Computed values

DFT (r2SCAN) run on ordered NiGe0.5Si0.5 (#31), V(Ni)^{×} defect, 2a site (0, 0.23, 0), Ni-rich conditions finished: formation energy = 1.7 eV
r2SCAN with HSE06 band edges run on Rb2NaAl6F21 (#5), H(i) defect, growth conditions giving the lowest defect formation energy (remark: By its imaginary polar vibration the perfect crystal would distort at 0 K, and these numbers are for the undistorted form) finished: formation energy with Fermi level in mid gap = 1.28 eV
r2SCAN with HSE06 band edges run on ordered Hg0.5Zn0.5S (#115), Hg(Zn) defect, growth conditions giving the lowest defect formation energy finished: formation energy with Fermi level at valence band top (charge +2) = 0.49 eV, formation energy with Fermi level at valence band top (charge +1) = 0.44 eV, formation energy with Fermi level at valence band top (charge 0) = 0.09 eV
r2SCAN+rVV10 with HSE06 band edges run on Sb2TeSe2 (#166), V(Te) defect, growth conditions giving the lowest defect formation energy (remark: further charges may be stable) finished: formation energy with Fermi level in mid gap = 1.06 eV